Computed values

CuAl2 (space group I4/mcm), free-standing 1.87 nm thick (101) film, 30 atomic layers, both faces Al-terminated and cut 0.34 Å above the next Cu layer, 300 K, current along [1-1-1] / r²SCAN (remark: not checked against measurements) / ballistic conductance per width: 14.5 G₀/nm / ballistic conductance per cross-sectional area: 0.602 ×10¹⁵ S/m² / ratio to the bulk's ballistic conductance per area: 0.630 / ratio to the bulk's conductivity (at the same constant relaxation time): 0.390
the reaction CH2* + O* → CH* + OH* on Rh(211) / rev-vdW-DF2 (remark: this method missed its lab check) / activation barrier from the separately adsorbed reactants: 0.91 eV
Zn(C₂H₅)(CF3COCHCOCF3) adsorbate on the (111) facet of Ir, hfac: hexafluoroacetylacetonate / detailed balance with unit sticking on optB88-vdW//rev-vdW-DF2 (remark: the same calculation in rev-vdW-DF2 missed its lab check on binding energies; some starts fell apart, so it may be short-lived) / log10 of the desorption rate constant in s⁻¹ (200 °C): -6.9 / log10 of the desorption rate constant in s⁻¹ (300 °C): -2.1 / log10 of the desorption rate constant in s⁻¹ (400 °C): 1.2
fluorinated α-Al₂O₃(0001) with 10.2 F/nm², reaction Al* + 3 F* + Zn(C2H5)2(g) → Al vacancy + AlF2(C2H5)(g) + ZnF(C2H5)(g) at a top Al atom (originally bonded to 3 F and 3 O), rebuilt surface structure, A_cell = 1.37 nm² / r2SCAN+rVV10 (remark: this method missed its lab check on which materials etch; the starting site has a lower form; the surface has many rebuilt forms, and lower ones may exist) / overall reaction energy per atom removed: 5.28 eV
Mn at the symmetric Σ11 (113)[1-10] tilt GB in face-centered cubic Cu, occupying Cu lattice sites, 4.72 solutes per nm² / LDA / magnetic moment of the Mn solute: 3.53 μB
(101) face of alpha-cristobalite SiO₂ carrying 4.9 hydroxyls per square nanometre as single silanols, O atom (in CF2O; bonded to C, and to Si of the surface) of reacted COF2 (turned into CHF2O2 (with OH from the slab, on Si)), θ = 0.61 nm⁻² / PBEsol ΔSCF on r2SCAN+rVV10 geometries (remark: not checked against measurements; other products may be lower) / core-level O 1s binding-energy shift (relative to O bonded to C in gaseous COF2): -1.71 eV
the third intermediate in the aqueous cleavage of the Ge-Sn bond of GeF3-SnH3 (a cluster model of GeSn) by F⁻, 3 further explicit waters, etchant at 1 mol/L, associative path; at this point: with the bond broken and a new group on the center / B3LYP-D4/C-PCM / Ge-Sn distance (bond to the leaving group): 5.363 Å / Ge-O distance (new bond): 1.831 Å / angle between the new bond and the bond to the leaving group: 52 degrees
*H₂O → *OH + *H over Pt(111) / rev-vdW-DF2 (remark: not checked against measurements) / reaction energy (each species adsorbed separately): 0.59 eV
amorphous InGaZnO₄, O atom (bonded to 2 In, 1 Ga and 1 Zn; 3.08 Å from the defect) at interstitial H (charge +1; as a hydroxyl; nearest metals In at 2.4 Å, Zn at 2.5 Å, Zn at 2.6 Å, In at 2.6 Å and Ga at 2.7 Å) / r²SCAN (remark: such values missed their lab check; a learned potential made the glass) / quadrupole coupling C_Q of ¹⁷O: 3.41 MHz / field-gradient asymmetry η: 0.74
SiCl₂CH₃* dissociation into CH₃* and SiCl₂* on Ru(0001) / RPBE//rev-vdW-DF2 / activation barrier from the adsorbed reactant: 0.76 eV
gas-phase ion-pair formation e⁻ + Nb(NtBu)(OH)3 → Nb(OH)3⁻ + NtBu⁺ (rearranged) + e⁻ / ωB97M-V//ωB97X-D3(BJ) (remark: not checked against measurements) / thermochemical threshold energy at 0 K: 11.20 eV
dissociative ionization of gas-phase SeF₂ by electron impact to give SeF⁺ + F + 2e⁻ / CCSD(T)//ωB97X-D3(BJ) (remark: not checked against measurements) / thermochemical threshold energy at 0 K: 13.34 eV